- gaseous NbF4(NEtMe)⁻, doublet, anion of: (ethylmethylamido)tetrafluoroniobium: ωB97X-D3(BJ) max. Hirshfeld spin on any one F atom 0.06, Hirshfeld spin on the ethylmethylamide ligand 0.05